## RbGaF4 [I-4m2]
HSE06@PBE results
calculated bandgap: 7.62 eV

## γ-caesium tin bromide
LDA results
calculated bandgap: 2.21 eV